First-principles data

SbOBr (antimonyl bromide) (C2/m)
functional: the Bethe-Salpeter equation (on r2SCAN's bands)
Bethe-Salpeter binding energy E$_{b}$ of the first singlet exciton: 0.292 eV
energy offset ΔE of the lowest optically bright exciton from the lowest singlet state: 0.000 meV

BaZrAs$_{2}$O$_{8}$ (C2/m), gap: G0W0
functional: the Bethe-Salpeter equation (on r2SCAN's bands)
Bethe-Salpeter binding energy E$_{b}$ of the first singlet exciton: 1.073 eV
energy offset ΔE of the lowest optically bright exciton from the lowest singlet state: 167 meV
energy of the first non-dark singlet exciton relative to the lowest singlet: 163 meV
total oscillator strength per unit volume of the lowest-energy bright exciton: 0.54 per nm³
oscillator strength f of the lowest-energy bright exciton, maximized over light polarization: 0.8 per nm³
exciton singlet–triplet splitting: 140.2 meV

Cs$_{4}$OCl$_{2}$ (C2/m)
functional: the Bethe-Salpeter equation (on r2SCAN's bands)
Bethe-Salpeter binding energy E$_{b}$ of the first singlet exciton: 0.751 eV
exciton singlet–triplet splitting: 21.5 meV

LiBr$_{3}$·2H$_{2}$O (P1), gap: HSE06
functional: the Bethe-Salpeter equation (on r2SCAN's bands)
Bethe-Salpeter binding energy E$_{b}$ of the first singlet exciton: 2.451 eV
energy offset ΔE of the lowest optically bright exciton from the lowest singlet state: 1571 meV
exciton singlet–triplet splitting: 651.9 meV

TiBaSi$_{3}$O$_{9}$ (P$\bar{6}$c2), gap: G0W0
functional: the Bethe-Salpeter equation (on r2SCAN's bands)
Bethe-Salpeter binding energy E$_{b}$ of the first singlet exciton: 1.671 eV
energy offset ΔE of the lowest optically bright exciton from the lowest singlet state: 14 meV
energy of the first non-dark singlet exciton relative to the lowest singlet: 14 meV
total oscillator strength per unit volume of the lowest-energy bright exciton: 0.38 per nm³
oscillator strength f of the lowest-energy bright exciton, maximized over light polarization: 1.1 per nm³
exciton singlet–triplet splitting: 228.2 meV

YOS (I4/mmm)
functional: the Bethe-Salpeter equation (on r2SCAN's bands)
Bethe-Salpeter binding energy E$_{b}$ of the first singlet exciton: 0.456 eV
exciton singlet–triplet splitting: 511.5 meV

AlIn$_{2}$NaF$_{6}$ (Fm$\bar{3}$m)
functional: the Bethe-Salpeter equation (on r2SCAN's bands)
Bethe-Salpeter binding energy E$_{b}$ of the first singlet exciton: 0.512 eV
energy offset ΔE of the lowest optically bright exciton from the lowest singlet state: 84 meV
energy of the first non-dark singlet exciton relative to the lowest singlet: 84 meV
total oscillator strength per unit volume of the lowest-energy bright exciton: 9.88 per nm³
oscillator strength f of the lowest-energy bright exciton, maximized over light polarization: 9.9 per nm³

CaOHF (P2$_{1}$3), gap: G0W0
functional: the Bethe-Salpeter equation (on r2SCAN's bands)
Bethe-Salpeter binding energy E$_{b}$ of the first singlet exciton: 1.127 eV
energy offset ΔE of the lowest optically bright exciton from the lowest singlet state: 0.000 meV
energy of the first non-dark singlet exciton relative to the lowest singlet: 0.000 meV
total oscillator strength per unit volume of the lowest-energy bright exciton: 4.48 per nm³
oscillator strength f of the lowest-energy bright exciton, maximized over light polarization: 4.5 per nm³
exciton singlet–triplet splitting: 211.2 meV

Ti$_{2}$O$_{3}$F$_{2}$ (Cm)
functional: the Bethe-Salpeter equation (on r2SCAN's bands)
Bethe-Salpeter binding energy E$_{b}$ of the first singlet exciton: 0.729 eV
exciton singlet–triplet splitting: 381.6 meV

Ca$_{2}$Na$_{2}$NCl$_{3}$ (R$\bar{3}$m)
functional: the Bethe-Salpeter equation (on r2SCAN's bands)
Bethe-Salpeter binding energy E$_{b}$ of the first singlet exciton: 0.825 eV
energy offset ΔE of the lowest optically bright exciton from the lowest singlet state: 61 meV
exciton singlet–triplet splitting: 34.6 meV

PSCl (Ama2)
functional: the Bethe-Salpeter equation (on r2SCAN's bands)
Bethe-Salpeter binding energy E$_{b}$ of the first singlet exciton: 0.710 eV
energy offset ΔE of the lowest optically bright exciton from the lowest singlet state: 0.000 meV
total oscillator strength per unit volume of the lowest-energy bright exciton: 2.07 per nm³
oscillator strength f of the lowest-energy bright exciton, maximized over light polarization: 6.2 per nm³
exciton singlet–triplet splitting: 528.8 meV

Y2O2Se (P-3m1)
functional: the Bethe-Salpeter equation (on r2SCAN's bands)
Bethe-Salpeter binding energy E$_{b}$ of the first singlet exciton: 0.219 eV

PbBrCl (lead bromide chloride) (P3m1)
functional: the Bethe-Salpeter equation (on r2SCAN's bands)
Bethe-Salpeter binding energy E$_{b}$ of the first singlet exciton: 0.324 eV
energy offset ΔE of the lowest optically bright exciton from the lowest singlet state: 0.000 meV
total oscillator strength per unit volume of the lowest-energy bright exciton: 0.20 per nm³
exciton singlet–triplet splitting: 206.2 meV

cubic double perovskite GaSr$_{2}$SbO$_{6}$
functional: the Bethe-Salpeter equation (on r2SCAN's bands)
Bethe-Salpeter binding energy E$_{b}$ of the first singlet exciton: 0.213 eV

sulvanite copper niobium sulfide
functional: the Bethe-Salpeter equation (on r2SCAN's bands)
Bethe-Salpeter binding energy E$_{b}$ of the first singlet exciton: 0.416 eV
energy of the first non-dark singlet exciton relative to the lowest singlet: 79 meV
exciton singlet–triplet splitting: 174.4 meV

NaCsSe (P4/nmm)
functional: the Bethe-Salpeter equation (on r2SCAN's bands)
Bethe-Salpeter binding energy E$_{b}$ of the first singlet exciton: 0.306 eV
energy offset ΔE of the lowest optically bright exciton from the lowest singlet state: 0.000 meV
energy of the first non-dark singlet exciton relative to the lowest singlet: 0.000 meV
total oscillator strength per unit volume of the lowest-energy bright exciton: 1.29 per nm³
oscillator strength f of the lowest-energy bright exciton, maximized over light polarization: 1.9 per nm³

InN$_{2}$O$_{6}$F (P$\bar{1}$)
functional: the Bethe-Salpeter equation (on r2SCAN's bands)
Bethe-Salpeter binding energy E$_{b}$ of the first singlet exciton: 3.620 eV
energy spacing from the lowest singlet (S$_{1}$) to the first bright excitonic state: 2108 meV
total oscillator strength per unit volume of the lowest-energy bright exciton: 0.14 per nm³
oscillator strength f of the lowest-energy bright exciton, maximized over light polarization: 0.4 per nm³
exciton singlet–triplet splitting: 524.3 meV

TlK$_{2}$Cl$_{3}$ (P4/mmm), gap: HSE06
functional: the Bethe-Salpeter equation (on r2SCAN's bands)
Bethe-Salpeter binding energy E$_{b}$ of the first singlet exciton: 0.855 eV
energy offset ΔE of the lowest optically bright exciton from the lowest singlet state: 0.000 meV
energy of the first non-dark singlet exciton relative to the lowest singlet: 0.000 meV
total oscillator strength per unit volume of the lowest-energy bright exciton: 5.26 per nm³
oscillator strength f of the lowest-energy bright exciton, maximized over light polarization: 7.9 per nm³
exciton singlet–triplet splitting: 372.9 meV

KBH$_{4}$ (potassium tetrahydridoborate) (F$\bar{4}$3m)
functional: the Bethe-Salpeter equation (on r2SCAN's bands)
Bethe-Salpeter binding energy E$_{b}$ of the first singlet exciton: 1.679 eV
energy offset ΔE of the lowest optically bright exciton from the lowest singlet state: 0.000 meV
total oscillator strength per unit volume of the lowest-energy bright exciton: 13.44 per nm³
oscillator strength f of the lowest-energy bright exciton, maximized over light polarization: 13.4 per nm³

Sr$_{2}$SiS$_{3}$F$_{2}$ (Pnma), gap: HSE06
functional: the Bethe-Salpeter equation (on r2SCAN's bands)
Bethe-Salpeter binding energy E$_{b}$ of the first singlet exciton: 1.004 eV
energy offset ΔE of the lowest optically bright exciton from the lowest singlet state: 428 meV
energy of the first non-dark singlet exciton relative to the lowest singlet: 85 meV
total oscillator strength per unit volume of the lowest-energy bright exciton: 0.54 per nm³
oscillator strength f of the lowest-energy bright exciton, maximized over light polarization: 1.6 per nm³
exciton singlet–triplet splitting: 187.2 meV

SnKCsClF$_{3}$ (Pnma)
functional: the Bethe-Salpeter equation (on r2SCAN's bands)
Bethe-Salpeter binding energy E$_{b}$ of the first singlet exciton: 1.277 eV
energy offset ΔE of the lowest optically bright exciton from the lowest singlet state: 7 meV
energy of the first non-dark singlet exciton relative to the lowest singlet: 7 meV
total oscillator strength per unit volume of the lowest-energy bright exciton: 1.99 per nm³
oscillator strength f of the lowest-energy bright exciton, maximized over light polarization: 6.0 per nm³
exciton singlet–triplet splitting: 669.4 meV

CaSrNF (F$\bar{4}$3m), gap: G0W0
functional: the Bethe-Salpeter equation (on r2SCAN's bands)
Bethe-Salpeter binding energy E$_{b}$ of the first singlet exciton: 0.389 eV
energy spacing from the lowest singlet (S$_{1}$) to the first bright excitonic state: 51 meV
energy of the first non-dark singlet exciton relative to the lowest singlet: 51 meV
total oscillator strength per unit volume of the lowest-energy bright exciton: 0.85 per nm³
oscillator strength f of the lowest-energy bright exciton, maximized over light polarization: 0.9 per nm³
exciton singlet–triplet splitting: 16.5 meV

antifluorite sodium monoxide, gap: G0W0
functional: the Bethe-Salpeter equation (on r2SCAN's bands)
Bethe-Salpeter binding energy E$_{b}$ of the first singlet exciton: 0.651 eV
energy spacing from the lowest singlet (S$_{1}$) to the first bright excitonic state: 0.000 meV
energy of the first non-dark singlet exciton relative to the lowest singlet: 0.000 meV
total oscillator strength per unit volume of the lowest-energy bright exciton: 3.90 per nm³
oscillator strength f of the lowest-energy bright exciton, maximized over light polarization: 3.9 per nm³
exciton singlet–triplet splitting: 99.1 meV

CsH (caesium hydride) (Pm$\bar{3}$m)
functional: the Bethe-Salpeter equation (on r2SCAN's bands)
Bethe-Salpeter binding energy E$_{b}$ of the first singlet exciton: 0.371 eV
energy offset ΔE of the lowest optically bright exciton from the lowest singlet state: 0.000 meV
total oscillator strength per unit volume of the lowest-energy bright exciton: 4.82 per nm³
oscillator strength f of the lowest-energy bright exciton, maximized over light polarization: 4.8 per nm³
exciton singlet–triplet splitting: 159.9 meV